Calculated properties

## β-Si$_{3}$N$_{4}$(0001) surface with OH and NH densities of 6.0 and 6.0 nm⁻², respectively, reaction O-H* + Si(nPr)(OMe)3 → O-Si(nPr)(OMe)2* + MeOH (Si(nPr)(OMe)3 = trimethoxy(propyl)silane), supercell area of 1.50 nm²
r2SCAN+rVV10 results
remark: the slab has a lower form
length of the new Si-O bond in the product: 1.63 Å

## a-HfO$_{2}$ with a surface OH coverage of 6.7 per nm², reaction O-H* + SiH3(nBu) → O-SiH2(nBu)* + H2 (SiH3(nBu) = butylsilane), supercell area of 1.19 nm²
r2SCAN+rVV10 results
remark: one patch of a glass that a learned potential made
length of the new Si-O bond in the product: 1.62 Å

## native oxide of Co metal (wurtzite CoO(0001) model, 5.7 bridging OH groups per nm²), reaction O-H* + SiMe2(NMe2)2 → O-SiMe2(NMe2)* + HNMe2 (SiMe2(NMe2)2 = bis(dimethylamino)dimethylsilane), supercell area of 1.40 nm²
r2SCAN+rVV10 results
length of the new Si-O bond in the product: 1.64 Å

## 4H-SiC(0001) with 1 ML of H (one atop each surface Si), reaction Si-H* + Hf(MeCp)2Me(OMe) → Si-OMe* + HfH(MeCp)2Me (Hf(MeCp)2Me(OMe) = methoxo(methyl)bis(methylcyclopentadienyl)hafnium), supercell area of 0.98 nm²
r2SCAN+rVV10 results
remark: on the hexagonally stacked one of this polytype's two terraces
length of the new Si-O bond in the product: 1.63 Å